DFT results

At the r2SCAN meta-GGA level, substitutional F at the O site in low-density amorphous InGaZnO4 (ρ = 5.53 g/cm³) (original O-site coordination: 1 Zn + 2 In at 1.96, 2.05 and 2.07 Å, respectively) (remark: a learned potential made the glass; not checked against measurements; one site in one model) shows a reaction energy of filling the O vacancy (negative if favourable) (from ½F2, charge 0 when empty and +1 when filled, Fermi level at the conduction band minimum) of -4.69 eV and a reaction energy of filling the O vacancy (negative if favourable) (from ½F2, charge +2 when empty and +1 when filled, Fermi level at the conduction band minimum) of -5.13 eV.